the reaction Rh(CH3CH(CH2)CH3)(CO)2* → Rh(CH3C(CH2)CH3)(CO)2* + H* on Al/Rh-terminated RhAl(110) by harmonic transition-state theory on optB88-vdW//rev-vdW-DF2 (remark: the same calculation in rev-vdW-DF2 missed its lab check on barriers; the barrier may be too low, as DFT didn't follow the whole path) → 200 °C forward rate constant, log10(k/s⁻¹) 10.1, 300 °C forward rate constant, log10(k/s⁻¹) 10.6, 400 °C forward rate constant, log10(k/s⁻¹) 11.0, log10 of the reverse reaction rate per site in s⁻¹ at unit coverages and 300 °C 2.7